Simulation summary

ωB97M-V//r²SCAN+rVV10 run on Hf(NMe2)4 adsorbed on bare monoclinic ZrO2(001), undissociated, 0.93 molecules/nm² (remark: not checked against measurements; partly dissociated, with a bond stretched by over 18%; the clean slab may have lower forms) finished: adsorption energy (negative if bound) = -5.15 eV
r²SCAN+rVV10 run on SiMe3(NMe2) adsorbed on bare α-Al2O3(1-102), undissociated, 0.82 molecules/nm² (remark: not checked against measurements) finished: adsorption energy (negative if bound) = -1.79 eV
RPBE//rev-vdW-DF2 run on NH₃ adsorbate on Rh(111) with an existing adlayer of 1.9 C5H4Me per nm², surface cell area 1.57 nm² (remark: the same calculation in rev-vdW-DF2 missed its lab check on clean surfaces) finished: adsorption energy (negative if bound) = -0.20 eV
rev-vdW-DF2 run on CH₃OH* on tmm-precovered Ru(101̄5) (2.2 tmm/nm²), 1.35 nm² cell, tmm: trimethylenemethane (remark: this method missed its lab check on clean surfaces; the layer rearranges into a lower form than its reference; the layer has a lower arrangement that the search missed; the search may have missed a lower arrangement of the layer) finished: adsorption energy (negative if bound) = -0.80 eV, change in adsorption energy from the clean surface (positive if weaker) = 0.22 eV
RPBE-D3//r²SCAN+rVV10 run on NiCp2 adsorbed on bare monoclinic HfO2(-111), undissociated, 0.76 molecules/nm² (remark: not checked against measurements) finished: adsorption energy (negative if bound) = -0.82 eV
rev-vdW-DF2//r²SCAN+rVV10 run on Zr(NMe2)4 adsorbed on bare hexagonal La2O3(0001), undissociated, 0.83 molecules/nm² (remark: not checked against measurements) finished: adsorption energy (negative if bound) = -2.20 eV
optB88-vdW//rev-vdW-DF2 run on MoO₂Cl₂(ads) on Cl-precovered Mo(321) with an Cl areal density of 7.2 × 10^14 cm⁻², surface cell area 1.11 nm² (remark: the same calculation in rev-vdW-DF2 missed its lab check on clean surfaces; the layer rearranges into a higher form than its reference, and a lower one may exist) finished: adsorption energy (negative if bound) = -3.16 eV
rev-vdW-DF2 run on SiHCl₃ adsorbed on Si-terminated CoSi₂(111) carrying 4.0 preadsorbed C5H5 per nm², surface cell area 1.49 nm² (remark: this method missed its lab check on clean surfaces; the layer has a lower arrangement that the search missed) finished: adsorption energy (negative if bound) = -0.44 eV